{"compound": "TaMnNi5Rh", "space_group": "Pmmm, no. 47", "system": "[010] axis strained uniaxially by -1.6%", "method": "PBEsol", "R(589 nm) [%]": 64.50, "n(589 nm)": 4.298, "extinction coefficient k at 589 nm": 4.511, "n(193 nm)": 1.067, "extinction coefficient k at 193 nm": 2.206}
{"compound": "V4GaPb", "space_group": "P4/mmm, no. 123", "method": "MS0", "R(589 nm) [%]": 51.54, "n(589 nm)": 3.879, "extinction coefficient k at 589 nm": 2.866, "n(193 nm)": 1.484, "extinction coefficient k at 193 nm": 2.545}
{"compound": "ZrNb2Ti3Ge2Si", "space_group": "Amm2", "method": "r2SCAN", "R(589 nm) [%]": 60.97, "n(589 nm)": 2.944, "n(193 nm)": 1.948, "extinction coefficient k at 193 nm": 2.225}
{"compound": "Pd2Cu2Sn", "space_group": "C2/m, no. 12", "system": "+2% (001) biaxial strain", "method": "PBEsol", "R(589 nm) [%]": 54.99, "n(589 nm)": 1.843, "extinction coefficient k at 589 nm": 2.881, "n(193 nm)": 1.542, "extinction coefficient k at 193 nm": 1.829}
{"compound": "IrPb", "space_group": "Cmcm", "method": "SCAN", "R(589 nm) [%]": 54.37, "n(589 nm)": 2.616, "extinction coefficient k at 589 nm": 3.140, "n(193 nm)": 1.216, "extinction coefficient k at 193 nm": 2.316}
{"compound": "Ta4FeP", "space_group": "P4/mcc, no. 124", "system": "+2.4% (001) biaxial strain", "method": "SOGGA", "R(589 nm) [%]": 57.50, "n(589 nm)": 4.542, "n(193 nm)": 1.789, "extinction coefficient k at 193 nm": 2.696}
{"compound": "Nb", "space_group": "Im-3m", "system": "+1.6% biaxial strain in the (110) plane", "expt.": "unstrained Nb (Im-3m): refractive index = 2.83 (at 632.8 nm)", "method": "AM05", "R(589 nm) [%]": 56.31, "n(589 nm)": 3.253, "extinction coefficient k at 589 nm": 3.420, "n(193 nm)": 0.711, "extinction coefficient k at 193 nm": 2.722}
{"compound": "Ta4NbGa3", "space_group": "I4/mmm, no. 139", "method": "LDA", "R(589 nm) [%]": 53.80, "n(589 nm)": 3.195, "n(193 nm)": 1.719, "extinction coefficient k at 193 nm": 2.370}
{"compound": "AsO2", "space_group": "Im-3m, no. 229", "method": "TASK", "R(589 nm) [%]": 50.52, "n(589 nm)": 2.323, "extinction coefficient k at 589 nm": 2.781, "n(193 nm)": 2.132, "extinction coefficient k at 193 nm": 0.434}
{"compound": "PdNi3Ge2", "space_group": "P4mm, no. 99", "method": "SCAN", "R(589 nm) [%]": 53.98, "n(589 nm)": 3.070, "extinction coefficient k at 589 nm": 3.181, "n(193 nm)": 1.519, "extinction coefficient k at 193 nm": 1.916}
{"compound": "Fe4Co3NiB4", "space_group": "Amm2, no. 38", "method": "PBEsol", "remark": "doubtful: two programs disagree under PBEsol", "R(589 nm) [%]": 56.35, "extinction coefficient k at 589 nm": 3.422, "extinction coefficient k at 193 nm": 1.940}
{"compound": "SnCd3SSe3", "space_group": "I4mm, no. 107", "system": "keeping the SnGe3SSe3 lattice", "method": "r2SCAN", "R(589 nm) [%]": 37.72, "n(589 nm)": 3.407, "extinction coefficient k at 589 nm": 1.569, "n(193 nm)": 1.340, "extinction coefficient k at 193 nm": 1.782}